Computed values

Q: What does r2SCAN+rVV10 give for Cr4ZnGaC2 [P-6m2]?
A: The bulk modulus K is 164 GPa.

Task: estimate the r²SCAN result for cubic Nb₆RhAu [Pm3̄].
Answer: theoretical density 10.23 g/cm³, energy relative to competing phases 2 meV per atom, energy of cohesion 6.15 eV per atom and density of states at the Fermi level 0.87 per eV per atom

Q: What does r2SCAN+rVV10 give for trigonal Cd₂CoBr₆ [P3̄1m]?
A: The largest atom-resolved magnetic moment is 2.60 μ_B, the magnetization is 0.00 T and the min(E_non-FM) − EFM is -2 meV per magnetic atom.

Q: What does LDA give for the (210) surface of Ti2MoIr [Fm-3m]?
A: The E_surf is 3.2 J/m^2.